HSE06 ΔSCF on r2SCAN+rVV10 geometries gives a C atom (in C7H5O2Ru; bonded to H, 2 C and Ru; one of 5 alike) of the adsorbed product of the step O-H* + RuCpEt(CO)2 → O-Ru(C5H5)(CO)2* + C2H6 on α-cristobalite SiO2(101) with 4.9 single silanols per nm² (coverage 0.61 per nm²) (remark: not checked against measurements; the product may have lower forms) a core-level C 1s binding-energy shift (relative to C bonded to H, 2 C and Ru in gaseous RuCpEt(CO)2) of 0.71 eV.